[HSE06] tetragonal Ca4As2S in I-42d: calculated smallest direct gap = 2.39 eV, calculated band-gap energy (incl. SOC) = 2.31 eV
[r2SCAN] (31-2) monoclinic Ga2Fe5Mn5 surface in Cm: surface energy σ = 1.78 J/m^2
[r2SCAN+rVV10] Zn2SnGeN4 in Pc, (010) surface: ionisation energy = 5.65 eV
[r2SCAN] MgGa2SnN4 in I-42m, neutral N vacancy, N-rich: E_form = 2.36 eV